Relaxed structures from a DFT study of an N vacancy near the interface of Si3N4 on the polar faces of GaN

They can include metastable forms and reference structures, such as a clean host or a free molecule. Learned potentials proposed many of the starting structures, and made any amorphous part.

A periodic cell (Ga150H42N291Si100, charge +2, net moment 1 μB), relaxed in HSE06:
583
Lattice="11.0371 11.4701 0 -11.9201 11.4701 0 -0.2932 -0.2245 23.9293" pbc="T T T"
H -4.25 10.299 0.016
H 7.213 10.311 0.04
N -1.756 12.697 0.439
N 9.718 12.685 0.447
N -0.406 18.091 0.526
N 0.018 6.61 0.563
N -2.302 4.389 0.691
N -2.734 15.872 0.687
N 0.754 3.548 0.842
N 2.166 8.85 0.847
N -0.941 9.627 0.787
N -7.177 11.082 0.769
N 4.314 11.095 0.828
N -4.928 13.431 0.805
N 6.553 13.424 0.808
N -8.088 14.172 0.838
N 3.401 14.184 0.848
N 0.323 15.034 0.836
N -5.789 16.443 0.77
N 5.677 16.442 0.754
N 1.724 20.323 0.837
N -1.38 21.097 0.791
N 3.052 5.768 0.873
N -3.179 7.351 0.925
N -6.217 8.074 0.895
N 5.263 8.073 0.907
N -10.236 11.892 0.853
N 1.25 11.897 0.85
N 2.613 17.243 0.871
N -3.614 18.82 0.926
N -4.065 10.398 1.001
N 7.418 10.396 1.022
Ga -2.251 10.964 1.314
Ga 9.235 10.958 1.33
Ga -3.188 13.967 1.26
Ga 8.297 13.957 1.265
Ga 0.404 1.664 1.374
Ga -0.532 4.856 1.431
Ga 4.747 6.253 1.424
Ga 1.78 7.02 1.377
Ga -1.353 7.835 1.361
Ga 0.839 10.178 1.398
Ga -5.393 11.738 1.449
Ga -0.037 13.145 1.362
Ga -6.234 14.633 1.415
Ga 5.256 14.635 1.422
Ga -0.968 16.342 1.42
Ga 4.304 17.733 1.421
Ga 1.34 18.498 1.368
Ga -1.784 19.303 1.352
Ga 0.4 21.646 1.402
Ga 2.58 4.076 1.469
Ga -3.64 5.556 1.454
Ga -7.564 9.335 1.495
Ga 3.915 9.326 1.514
Ga 6.103 11.741 1.49
Ga -8.549 12.361 1.46
Ga 2.927 12.374 1.482
Ga 2.14 15.558 1.475
Ga -4.075 17.027 1.465
Ga -4.485 8.611 1.56
Ga 7.001 8.605 1.57
N 0.353 1.737 3.342
N -0.515 4.826 3.342
N -1.378 7.843 3.313
N -2.265 10.938 3.289
N 9.22 10.934 3.303
N -0.09 13.212 3.333
N -3.128 13.977 3.268
N 8.355 13.97 3.273
N -0.956 16.304 3.336
N -1.815 19.314 3.311
N 2.566 3.998 3.407
N -3.609 5.546 3.371
N 4.812 6.313 3.386
N 1.688 7.085 3.353
N -7.572 9.364 3.411
N 3.909 9.361 3.424
N 0.811 10.123 3.365
N -5.392 11.666 3.398
N 6.095 11.666 3.425
N -8.448 12.415 3.406
N 3.03 12.419 3.418
N -6.271 14.729 3.369
N 5.213 14.729 3.373
N 2.126 15.472 3.411
N -4.047 17.018 3.38
N 4.37 17.787 3.385
N 1.246 18.559 3.35
N 0.371 21.591 3.369
N -4.481 8.612 3.46
N 7.004 8.609 3.469
Ga 0.802 3.505 4.003
Ga -2.272 4.266 3.981
Ga 3.022 5.801 3.985
Ga -0.056 6.597 4.017
Ga -3.135 7.333 4.013
Ga 2.117 8.857 4.021
Ga -0.957 9.646 3.97
Ga -4.029 10.427 4.004
Ga 7.461 10.42 4.018
Ga -10.239 11.918 3.994
Ga 1.233 11.921 3.989
Ga -1.836 12.707 3.985
Ga 9.651 12.703 3.998
Ga -4.914 13.465 3.96
Ga 6.573 13.468 3.971
Ga -8.022 14.201 4.032
Ga 3.457 14.208 4.032
Ga 0.355 14.982 3.995
Ga -2.713 15.739 3.985
Ga -5.82 16.496 4.024
Ga 5.658 16.503 4.02
Ga 2.578 17.28 3.983
Ga -0.497 18.072 4.02
Ga -3.568 18.801 4.023
Ga 1.678 20.331 4.025
Ga -1.39 21.112 3.984
Ga -6.254 8.086 4.058
Ga 5.231 8.077 4.062
Ga -7.138 11.157 4.059
Ga 4.343 11.155 4.064
N -2.267 4.278 5.927
N 3.022 5.805 5.944
N -3.145 7.344 5.95
N -0.961 9.649 5.924
N -1.838 12.697 5.944
N -4.919 13.46 5.93
N 6.567 13.461 5.934
N 0.359 14.988 5.947
N -2.711 15.749 5.935
N 2.574 17.281 5.946
N -1.393 21.117 5.941
N -1.384 1.225 5.957
N 0.809 3.512 5.954
N -5.367 5.038 5.958
N -0.071 6.582 5.958
N -6.258 8.099 5.989
N 5.23 8.094 5.989
N -9.352 8.877 5.971
N 2.127 8.873 5.963
N -4.033 10.416 5.953
N 7.459 10.413 5.964
N -7.14 11.162 6
N 4.343 11.161 6.002
N -10.234 11.929 5.964
N 1.24 11.932 5.958
N -8.02 14.214 5.979
N 3.457 14.218 5.979
N -5.806 16.503 5.962
N -0.513 18.057 5.965
N -3.577 18.814 5.96
Ga 0.382 1.736 6.626
Ga -2.71 2.497 6.58
Ga 2.577 4.026 6.601
Ga -0.502 4.787 6.586
Ga -3.596 5.555 6.559
Ga 4.784 6.3 6.599
Ga 1.71 7.081 6.587
Ga -1.385 7.877 6.585
Ga -4.48 8.627 6.571
Ga 7.006 8.623 6.58
Ga -7.589 9.375 6.612
Ga 3.895 9.365 6.598
Ga 0.799 10.146 6.596
Ga -10.672 10.154 6.623
Ga -2.273 10.915 6.598
Ga 9.22 10.914 6.615
Ga -5.367 11.682 6.597
Ga 6.124 11.679 6.591
Ga -8.476 12.439 6.625
Ga 3.003 12.436 6.607
Ga -0.076 13.21 6.601
Ga -3.166 13.967 6.583
Ga -6.251 14.717 6.596
Ga 5.232 14.721 6.58
Ga 2.126 15.502 6.587
Ga -0.95 16.266 6.591
Ga -4.041 17.027 6.572
Ga 4.337 17.775 6.594
Ga 1.263 18.561 6.594
Ga -1.823 19.35 6.61
N -2.714 2.507 8.527
N -0.492 4.791 8.536
N -3.601 5.568 8.496
N -6.698 6.296 8.542
N 4.791 6.297 8.541
N 1.714 7.088 8.525
N -1.385 7.905 8.53
N -4.489 8.631 8.515
N 7.001 8.634 8.519
N 3.896 9.355 8.532
N -3.171 13.976 8.536
N -6.257 14.716 8.547
N 5.225 14.718 8.531
N 2.124 15.5 8.548
N -0.939 16.271 8.545
N -4.046 17.046 8.511
N 1.264 18.566 8.536
N 0.394 1.741 8.597
N 2.58 4.028 8.558
N -7.593 9.364 8.551
N 0.801 10.147 8.56
N -10.665 10.157 8.594
N -2.278 10.918 8.556
N 9.221 10.921 8.575
N -5.38 11.672 8.559
N 6.116 11.669 8.554
N -8.477 12.445 8.581
N 3.005 12.439 8.573
N -0.073 13.215 8.571
N -1.821 19.381 8.561
Ga -2.275 4.306 9.128
Ga -5.352 5.031 9.141
Ga -0.065 6.605 9.111
Ga -3.153 7.358 9.114
Ga -6.251 8.091 9.132
Ga 5.241 8.085 9.144
Ga 4.335 11.127 9.131
Ga -2.727 15.779 9.132
Ga -0.506 18.081 9.143
Ga -3.595 18.832 9.142
Ga -1.385 1.243 9.19
Ga 0.839 3.528 9.241
Ga 3.023 5.809 9.195
Ga -9.35 8.867 9.219
Ga 2.134 8.864 9.191
Ga -0.952 9.676 9.247
Ga -4.047 10.403 9.178
Ga 7.455 10.396 9.182
Ga -7.165 11.149 9.177
Ga 1.232 11.917 9.2
Ga -1.849 12.705 9.179
Ga -4.935 13.456 9.187
Ga 6.562 13.462 9.158
Ga -8.025 14.229 9.22
Ga 3.454 14.242 9.164
Ga 0.377 14.996 9.224
Ga -5.799 16.497 9.168
Ga 2.562 17.283 9.187
Ga -10.215 11.922 9.284
Ga -1.374 21.155 9.287
N -0.086 6.641 11.024
N -3.149 7.377 11.031
N -1.401 1.271 11.129
N -2.286 4.344 11.056
N -5.345 4.994 11.093
N 3.023 5.824 11.14
N -6.242 8.054 11.071
N 5.264 8.063 11.067
N 2.138 8.856 11.127
N -4.064 10.398 11.15
N -7.205 11.098 11.116
N 4.301 11.092 11.089
N -1.862 12.718 11.125
N 6.563 13.454 11.117
N 3.449 14.236 11.15
N -2.733 15.816 11.059
N -5.787 16.465 11.118
N 2.553 17.279 11.135
N -0.516 18.115 11.067
N -3.59 18.859 11.065
N 0.844 3.557 11.241
N -9.34 8.837 11.178
N 7.449 10.403 11.155
N 1.247 11.915 11.19
N -4.931 13.437 11.158
N -8.023 14.238 11.178
N 0.374 15.008 11.225
N -0.956 9.743 11.268
N -10.205 11.91 11.268
N -1.365 21.219 11.323
Ga -0.522 4.88 11.641
Ga 6.068 11.649 11.649
Ga 3.029 12.42 11.557
Ga -0.976 16.348 11.647
Ga -2.7 2.571 11.706
Ga -3.612 5.624 11.713
Ga -6.689 6.262 11.681
Ga 4.805 6.285 11.748
Ga 1.66 7.061 11.741
Ga -1.401 7.899 11.715
Ga -4.489 8.59 11.696
Ga 6.989 8.606 11.742
Ga -7.556 9.288 11.741
Ga -5.452 11.634 11.715
Ga -3.153 14.037 11.695
Ga 5.239 14.699 11.729
Ga -4.063 17.098 11.73
Ga -1.845 19.38 11.75
Ga 0.366 1.743 11.849
Ga 3.93 9.272 11.786
Ga -2.364 11 11.833
Ga 9.149 11.029 11.849
Ga -0.103 13.197 11.821
Ga -6.254 14.699 11.774
Ga 1.22 18.532 11.813
Ga 2.627 4.084 11.928
Ga 0.883 10.115 11.907
Ga -8.432 12.445 11.866
Ga 2.141 15.538 11.895
Ga -10.551 10.116 12
H 0.227 1.595 13.399
H -0.165 12.96 13.37
N 5.754 11.627 13.496
H -8.173 12.595 13.451
H 3.357 12.615 13.455
N -2.575 2.951 13.573
N -0.71 5.203 13.576
N -3.417 5.767 13.639
N -6.472 6.093 13.578
N 5.121 6.1 13.635
N 1.334 7.14 13.644
N -1.516 7.824 13.619
N -4.511 8.277 13.591
N 3.98 8.6 13.608
N -5.807 11.487 13.555
N -2.945 14.401 13.552
N -1.128 16.663 13.589
N 6.944 8.325 13.662
N -7.432 8.666 13.741
N -3.836 17.233 13.653
N 0.938 18.599 13.741
N -1.958 19.282 13.652
N 3.027 4.324 13.807
N 1.468 9.868 13.79
N 5.068 14.546 13.808
N 2.498 15.739 13.777
N -2.889 11.449 13.924
N 8.628 11.542 13.879
N -6.304 14.597 13.889
H -0.02 4.56 13.988
N -9.907 9.814 13.958
H -0.455 16.003 13.993
Si -2.339 4.573 14.086
Si -3.1 7.407 14.139
H -7.225 9.6 14.123
H 6.046 14.655 14.093
H -5.326 14.835 14.084
Si -2.763 16.028 14.083
Si -0.244 6.846 14.235
Si -5.996 7.6 14.181
Si 5.357 7.696 14.193
Si 2.371 8.41 14.195
Si 4.677 12.721 14.249
Si -3.563 18.879 14.168
Si 4.112 16.103 14.299
Si -0.683 18.303 14.26
H 9.324 11.011 14.448
H 0.012 14.103 14.424
Si -7.283 16.139 14.372
H 0.566 2.736 14.481
H -2.158 10.935 14.455
Si 1.93 19.802 14.477
Si -4.513 11.166 14.616
Si 7.011 11.26 14.56
Si -6.282 12.816 14.59
Si -3.055 13.158 14.707
Si 8.496 13.207 14.757
N 0.122 14.822 15.142
N 0.64 3.498 15.161
Si 0.881 10.452 15.214
Si 1.72 15.38 15.242
Si 2.256 4.008 15.274
Si -10.56 10.606 15.252
N -4.629 12.828 15.296
N -10.355 12.283 15.514
N 6.981 12.83 15.467
N 1.139 12.101 15.582
N -0.808 10.577 15.672
N -2.702 15.744 15.748
N -1.228 22.143 15.665
N -2.223 4.334 15.757
N 4.292 12.031 15.84
N 2.876 14.167 15.792
N -1.254 1.89 15.893
N -5.794 7.627 15.895
N -3.023 7.832 15.856
N 5.598 7.834 15.913
N -4.892 10.16 15.922
N -7.242 11.962 15.912
N -1.774 13.248 15.907
N -8.526 14.265 15.871
N -3.485 19.336 15.891
N -0.372 6.8 16.013
N 6.806 10.406 16.001
N 4.279 16.253 16.037
N -0.845 18.226 16.012
N -7.136 16.324 16.124
Si -0.78 3.512 16.161
N -8.685 8.022 16.171
Si -1.288 14.883 16.162
Si -0.039 0.813 16.292
Si 7.019 8.746 16.281
Si -0.507 12.199 16.279
Si 2.617 12.603 16.273
Si -8.868 12.691 16.276
H -2.389 5.121 16.367
N 2.055 5.415 16.402
Si -4.453 8.571 16.43
H -2.857 16.522 16.372
N 1.527 16.684 16.418
H 3.991 9.999 16.661
Si 6 12.111 16.693
Si 4.093 14.749 16.848
Si -1.689 7.552 16.889
Si -7.109 7.914 16.887
N 1.214 9.687 16.869
N -10.2 10.014 16.891
Si -6.204 10.861 16.909
Si -2.127 19.024 16.893
Si -7.357 14.831 17.01
H -5.499 13.524 17.078
Si 0.057 17.199 17.144
Si 3.554 5.451 17.218
Si 0.552 5.799 17.158
Si 3.041 16.816 17.193
Si -0.421 10.109 17.282
Si -0.819 21.653 17.276
Si 4.954 8.061 17.443
N 3.868 9.367 17.455
N -7.237 9.567 17.506
N -0.328 4.241 17.615
Si -8.971 9.155 17.583
N 5.325 13.699 17.553
N -0.835 15.652 17.599
N -6.215 13.829 17.742
H 6.13 14.302 17.745
H -4.643 6.026 17.827
H -5.1 17.452 17.828
N 2.215 12.744 17.927
N -9.323 12.867 17.918
N -1.639 20.366 17.917
N -0.139 0.294 18.005
N -1.245 8.877 17.976
Si 2.307 9.146 17.953
N -0.527 11.703 18.005
N -2.058 6.396 18.084
N 6.63 8.721 18.101
N -4.397 8.753 18.147
N -2.52 17.871 18.093
N 3.651 18.127 18.081
N 3.516 4.051 18.222
N 4.161 6.725 18.196
N -5.068 11.578 18.17
N 3.155 15.387 18.155
N 6.515 11.772 18.332
H -9.837 12.111 18.344
H 1.554 12.068 18.285
H -3.094 13.56 18.523
N 0.648 6.799 18.614
N 0.163 18.195 18.575
Si -3.532 5.977 18.792
Si -3.987 17.414 18.789
Si -4.111 10.347 18.871
Si 7.285 10.372 18.901
Si 2.335 14.128 18.92
Si -9.235 14.228 18.942
Si -1.375 3.886 19.025
Si -1.843 15.331 19.034
N -1.796 2.21 19.094
N -2.235 13.641 19.061
H 8.229 13.65 19.117
Si -6.005 12.73 19.153
N -3.107 4.41 19.338
N -9.363 8.825 19.318
Si 5.359 12.716 19.309
Si -0.898 6.517 19.363
Si -1.532 12.129 19.411
Si 9.912 12.124 19.394
N -3.546 15.866 19.361
Si -1.337 17.937 19.374
N 8.94 10.615 19.451
N -2.499 10.667 19.504
N 2.058 8.825 19.587
Si -1.807 20.731 19.621
Si -4.97 8.112 19.711
Si -1.393 9.285 19.686
Si 6.472 8.081 19.837
Si 3.848 17.748 19.809
Si 4.266 6.208 19.92
N -6.942 11.395 19.942
Si 1.168 18.719 19.917
N 1.294 3.011 19.968
N 4.532 11.269 20.014
N 3.592 13.603 19.99
N 1.026 14.477 19.995
N -0.527 4.99 20.064
Si 1.566 7.209 20.084
N -8.105 13.761 20.123
N -0.944 16.391 20.059
N -3.973 6.839 20.239
N -6.484 16.347 20.217
N 4.994 16.36 20.164
N 2.14 17.311 20.237
N -4.405 18.313 20.23
N 2.561 5.83 20.336
N -1.57 7.746 20.335
N -6.578 7.911 20.256
N -4.834 9.74 20.311
N 6.653 9.714 20.344
N -2.013 19.207 20.306
N 4.866 7.897 20.377
N -5.514 13.92 20.382
N 6.003 13.975 20.35
Si -4.349 4.082 20.461
N -9.784 11.77 20.483
Si -4.788 15.472 20.462
Si 1.102 4.609 20.646
Si -9.757 10.044 20.558
N 1.702 11.767 20.554
Si 0.742 16.112 20.605
N -0.47 21.335 20.565
N -0.083 9.886 20.716
Si -6.694 9.735 20.792
Si 1.654 10.064 20.788
Si 3.342 12.113 20.849
Si -8.153 12.19 20.788
Si -7.011 14.797 20.786
Si 4.484 14.82 20.753
Si 4.752 9.681 20.913
Si 1.119 1.569 21.047
N -0.504 0.889 21.133
N -0.92 12.429 21.117
Si 0.704 13.07 21.071
H -0.831 22.145 21.085
H -0.456 10.731 21.168
Si -2.786 7.343 21.478
Si -3.197 18.81 21.473
N 0.269 18.805 21.527
H -0.273 19.667 21.482
N 0.676 7.338 21.637
H 0.119 8.19 21.575
N -8.336 9.875 21.651
N 3.119 9.882 21.805
Si -4.215 10.079 21.912
Si 7.283 10.067 21.945
N -3.54 11.735 22.149
N -4.129 4.306 22.189
N 7.927 11.72 22.163
N -4.549 15.757 22.186
N 0.748 4.797 22.341
N -3.278 8.724 22.307
N 8.2 8.7 22.314
N 0.36 16.279 22.309
N -2.355 17.468 22.345
N -1.945 5.994 22.371
N -5.948 10.139 22.389
N 5.542 10.124 22.447
N -7.4 15.08 22.431
N 4.043 15.087 22.382
Si -1.667 1.226 22.519
N 1.662 2.274 22.532
N -1.371 3.002 22.523
H -6.03 6.101 22.547
H -4.341 12.271 22.501
N -7.855 12.392 22.463
N 3.66 12.407 22.495
Si -2.114 12.724 22.517
N -1.79 14.495 22.525
H 5.493 6.096 22.572
H 7.14 12.243 22.564
N 1.239 13.752 22.556
Si -0.586 17.683 22.638
Si -0.194 6.194 22.695
Si -2.942 15.85 22.85
Si -2.518 4.368 22.856
Si 5.32 16.185 22.943
Si -7.427 10.816 22.951
Si 4.075 10.835 23.034
Si -0.057 14.816 23.05
Si -6.133 16.169 22.957
Si 0.365 3.314 23.056
Si -8.502 13.852 23.051
Si 2.98 13.864 23.07
H -1.3 9.385 23.698
H 1.486 20.104 23.747
H -1.729 20.863 23.702
H -3.521 7.286 23.846
H -6.474 7.904 23.808
H 5.007 7.9 23.819
H 1.939 8.625 23.758
H -3.963 18.754 23.848
